crystal; system; functional; remark; molecular adsorption energy (negative if bound) [eV]
amorphous SiO2 with 4.1 OH/nm²; "tricarbonyl(trimethylenemethane)ruthenium adsorbed on a full inhibitor layer of tris(dimethylamino)(methyl)silane (bound by SiMe(NMe2)3 + H* → SiC5H15N2* + C2H7N; 1.4 per nm²), lateral cell area: 1.45 nm²"; rev-vdW-DF2//r2SCAN+rVV10; "not checked against measurements; one patch of a glass that a learned potential made; the slab has a lower form"; -0.59
clean Mo(110); "bis(ethylcyclopentadienyl)ruthenium adsorbed on a full inhibitor layer of bis(dimethylamino)dimethylsilane (bound by SiMe2(NMe2)2 → SiC6H17N2* + ½ H2; 2.0 per nm²), less one molecule per cell,, lateral cell area: 1.54 nm²"; r2SCAN+rVV10; not checked against measurements; -2.11
amorphous Si3N4 surface with 4.3 NH2 nm⁻² and 4.3 NH nm⁻²; "tetrakis(dimethylamido)hafnium adsorbed on a full inhibitor layer of butyltrihydroxysilane (bound by Si(nBu)(OH)3 + NH2* → SiC4H11O3* + NH3; 3.4 per nm²), lateral cell area: 1.16 nm²"; ωB97M-V//r2SCAN+rVV10; "not checked against measurements; one patch of a glass that a learned potential made; the slab has a lower form"; -0.93
clean Ru(0001); "isopropoxodimethylaluminium adsorbed on a full inhibitor layer of acetylacetone (enol) (bound by Hacac → C5H7O2* + ½ H2; 2.5 per nm²), lateral cell area: 1.57 nm²"; r2SCAN+rVV10; not checked against measurements; -1.51
amorphous Al2O3 with 7.2 OH per nm²; "MoO2Br2 adsorbed on a full inhibitor layer of acetic acid (bound by AcOH + OH* → C2H3O2* + H2O; 5.4 per nm²), 1.11 nm² cell"; rev-vdW-DF2//r2SCAN+rVV10; "not checked against measurements; one patch of a glass that a learned potential made; the reference layer relaxed to a lower form; the slab has a lower form"; -0.70
bare TiN(100) slab; "MoO2Cl2 adsorbed on a full inhibitor layer of hexafluoroacetylacetone (enol) (bound by Hhfac → C5HO2F6* + ½ H2; 2.8 per nm²), lateral cell area: 1.78 nm²"; r2SCAN+rVV10; "not checked against measurements; its electronic state is in doubt"; -0.41
clean W(110); "pentakis(dimethylamido)tantalum adsorbed on a full inhibitor layer of aniline (bound by aniline → C6H6N* + ½ H2; 2.0 per nm²), lateral cell area: 1.48 nm²"; r2SCAN+rVV10; not checked against measurements; -1.14